{"compound": "K2HfTeO6", "space_group": "Fm-3m, no. 225", "method": "SevenNet-l3i5 (machine-learned potential)", "softest optical mode frequency at q = 0 (negative if unstable) [cm⁻¹]": 129.1}